{"compound": "HfNb4N5", "space_group": "I4/m", "system": "+3% shear strain between [001] and [100]", "method": "PBE", "mean distance to the nearest neighbour [Å]": 2.184, "shortest distance from N to its first shell of neighbours [Å]": 2.182, "longest distance from N to its first shell of neighbours [Å]": 2.355}
{"compound": "cubic potassium manganese trifluoride", "space_group": "Pm-3m, no. 221", "system": "at the lattice parameters of KCuF3", "method": "PBEsol", "mean distance to the nearest neighbour [Å]": 2.170, "mean distance from the Mn site to its 6 nearest neighbours [Å]": 2.004}
{"compound": "rhombohedral Sn4GeSeTe4", "space_group": "R3m, no. 160", "system": "at the lattice parameters of Pb4GeSeTe4", "method": "PBEsol", "mean distance to the nearest neighbour [Å]": 3.002, "mean distance from the Sn site to its 6 nearest neighbours [Å]": 3.178}
{"compound": "rhombohedral ordered Ga0.5Al0.5P", "space_group": "R3m, no. 160", "system": "ε_biax = -4.5% in the (0001) plane, all other strains zero", "method": "PBE", "mean distance to the nearest neighbour [Å]": 2.260, "shortest distance from P to its first shell of neighbours [Å]": 2.194, "longest distance from P to its first shell of neighbours [Å]": 2.326}
{"compound": "tetragonal Sb2S2Te", "space_group": "I41md, no. 109", "system": "at the lattice parameters of Ga2S2Te", "method": "PBE", "mean distance to the nearest neighbour [Å]": 2.712, "mean distance from the Sb site to its 4 nearest neighbours [Å]": 2.775}
{"compound": "orthorhombic Pb2Si2Ge3C", "space_group": "Fmm2, no. 42", "system": "at the lattice parameters of Sn2Si2Ge3C", "method": "PBE", "mean distance to the nearest neighbour [Å]": 2.210, "mean distance from the Pb site to its first shell of neighbours [Å]": 2.325}
{"compound": "YSc2InN4", "space_group": "P2/m", "system": "+4.5% shear strain between [100] and [010]", "method": "PBEsol", "mean distance to the nearest neighbour [Å]": 2.253, "shortest distance from N to its first shell of neighbours [Å]": 2.221, "longest distance from N to its first shell of neighbours [Å]": 2.399}
{"compound": "tetragonal KNa2BN2", "space_group": "I4/mmm, no. 139", "system": "at the lattice parameters of KAg2BN2", "method": "r2SCAN", "mean distance to the nearest neighbour [Å]": 1.976, "mean distance from the Na site to its 4 nearest neighbours [Å]": 2.437}
{"compound": "cubic Ba3NAs", "space_group": "Pm-3m, no. 221", "system": "at the lattice parameters of Ba3NP", "method": "PBEsol", "mean distance to the nearest neighbour [Å]": 2.904, "mean distance from the As site to its 12 nearest neighbours [Å]": 3.792}
{"compound": "In2GaP2As", "space_group": "P3m1", "system": "on the lattice of In2GaP2Sb", "method": "r2SCAN", "mean distance to the nearest neighbour [Å]": 2.534, "mean distance from the As site to its 4 nearest neighbours [Å]": 2.610}
{"compound": "tetragonal NaLiFe2P2", "space_group": "P4mm, no. 99", "system": "ε_biax = +1% in the (001) plane, all other strains zero", "method": "PBEsol", "mean distance to the nearest neighbour [Å]": 2.396, "shortest distance from Na to its first shell of neighbours [Å]": 2.901, "longest distance from Na to its first shell of neighbours [Å]": 3.739}
{"compound": "YAl3O6", "space_group": "R3", "system": "on the lattice of InAl3O6", "method": "r2SCAN", "mean distance to the nearest neighbour [Å]": 1.890, "mean distance from the Y site to its 6 nearest neighbours [Å]": 2.291}